Calculated properties

hexagonal Ti₃Al₃C₅ (P6₃/mmc), +2% biaxial strain in (0001), no Poisson relaxation by PET-OMat-S (machine-learned potential) -> strain energy 13.57 meV per atom, mean in-plane stress σ_∥ (positive = tensile) 9.778 GPa
trigonal Hf₂TiC₃ (P-3m1), +1.5% (0001) biaxial strain by PET-OMAD-S (machine-learned potential) -> strain energy 7.563 meV per atom, mean in-plane stress σ_∥ (positive = tensile) 6.965 GPa
NdAlGe (I41md), +2.4% biaxial strain in the (001) plane by SevenNet-l3i5 (machine-learned potential) -> strain energy 9.218 meV per atom, mean in-plane stress σ_∥ (positive = tensile) 2.713 GPa
AuSn4 (Ccce), +1.2% uniaxial strain along [001] by PET-OMAD-S (machine-learned potential) -> strain energy 0.586 meV per atom, axial stress under uniaxial loading (tensile positive) 0.627 GPa
CdIn2O4 (Imma), +1.5% biaxial strain in the (001) plane by MACE-MPA-0 (machine-learned potential) -> strain energy 2.620 meV per atom, mean in-plane stress σ_∥ (positive = tensile) 1.913 GPa
orthorhombic ordered Si₃.₅Ge₁.₅C₂ (Imm2), -3.6% (001) biaxial strain by MACE-MPA-0 (machine-learned potential) -> strain energy 18.03 meV per atom, mean in-plane stress σ_∥ (positive = tensile) -5.920 GPa
trigonal Ti₈Al₄CN₃ (P-3m1), +2% (0001) biaxial strain by CHGNet 0.3.0 (machine-learned potential) -> strain energy 5.919 meV per atom, mean in-plane stress σ_∥ (positive = tensile) 3.561 GPa
ZrSnS4, sheet, +2% uniaxial strain in its plane, at right angles to a shortest lattice vector, other dimensions held by LDA -> strain energy 2.479 meV per atom, uniaxial stress (tension positive) 1.140 N/m
orthorhombic Cd₄Se₂STe (Pmm2), uniaxial strain ∥ [100]: -1.5% by PBE -> strain energy 1.022 meV per atom, axial stress under uniaxial loading (tensile positive) -0.649 GPa
HfZrNbN3 (I4mm), +2% biaxial strain in the (110) plane, other dimensions held by PBEsol -> strain energy 18.50 meV per atom, mean in-plane stress σ_∥ (positive = tensile) 12.77 GPa
orthorhombic perovskite sodium tantalate (Pnma), under uniaxial strain of +2% in the [001] direction, other dimensions fixed by PBE -> strain energy 3.161 meV per atom, axial stress under uniaxial loading (tensile positive) 4.535 GPa
trigonal MgSiNSb (P3m1), uniaxial strain ∥ [0001]: -1% by SevenNet-0+D3(BJ) (machine-learned potential) (remark: doubtful: it relaxed to a cell whose proportions differ from the given one's by over 8%) -> strain energy 0.548 meV per atom, axial stress under uniaxial loading (tensile positive) -0.952 GPa
wurtzite zinc selenide, +1% (0001) biaxial strain by Stillinger-Weber (force field) -> strain energy 1.594 meV per atom, mean in-plane stress σ_∥ (positive = tensile) 1.141 GPa
rhombohedral bismuth selenide (R-3m), +2% (0001) biaxial strain by GFN1-xTB (tight binding) -> strain energy 4.718 meV per atom, mean in-plane stress σ_∥ (positive = tensile) 1.426 GPa
tetragonal ordered Hf₀.₅Zr₀.₅Se₂ (I-4m2), +2.25% (001) biaxial strain by PET-OMat-S (machine-learned potential) -> strain energy 14.21 meV per atom, mean in-plane stress σ_∥ (positive = tensile) 3.576 GPa
rhombohedral ordered RuGe₀.₂₅Si₀.₇₅ (R3), uniaxial strain ∥ [0001]: -1.2% by PET-OMat-S (machine-learned potential) -> strain energy 1.814 meV per atom, axial stress under uniaxial loading (tensile positive) -3.550 GPa
SnSiO4 (Cmmm), -0.75% biaxial strain in the (001) plane by PBEsol+D3(BJ) -> strain energy 1.425 meV per atom, mean in-plane stress σ_∥ (positive = tensile) -3.121 GPa
orthorhombic Hf₂WTaO₈ (Cmmm), -2% (001) biaxial strain by SevenNet-l3i5 (machine-learned potential) -> strain energy 10.93 meV per atom, mean in-plane stress σ_∥ (positive = tensile) -7.025 GPa
monoclinic NaAg₄Br₅ (C2/m), +2.4% (001) biaxial strain by PBE -> strain energy 3.225 meV per atom, mean in-plane stress σ_∥ (positive = tensile) 0.835 GPa
clinoenstatite (magnesium metasilicate), shear strain of +2.25% between the [010] and [001] directions by PET-OMAD-S (machine-learned potential) -> strain energy 1.223 meV per atom, tangential stress 1.679 GPa
monoclinic Ni₃In₂Sb₂ (C2/m), +1.5% (001) biaxial strain by PET-OMat-S (machine-learned potential) -> strain energy 3.472 meV per atom, mean in-plane stress σ_∥ (positive = tensile) 1.982 GPa
orthorhombic TiVCo₂Si₂ (Pmc2₁), uniaxial strain ∥ [001]: -2.4% by PET-OMat-S (machine-learned potential) -> strain energy 4.592 meV per atom, axial stress under uniaxial loading (tensile positive) -4.756 GPa
rutile-type iron(II) fluoride, shear strain of +3.38% between the [110] and [001] directions by HSE06 (remark: doubtful: it includes the strain energy of another functional's geometry) -> strain energy 1.616 meV per atom
tetragonal HfZrTi₂O₈ (P422), uniaxial strain ∥ [110]: -4.5% by MACE-MPA-0 (machine-learned potential) -> strain energy 9.561 meV per atom, axial stress under uniaxial loading (tensile positive) -6.568 GPa